Simulation summary

GeI3 [R-3] was studied in HSE06, where its theoretical minimum direct band gap equals 0.54 eV.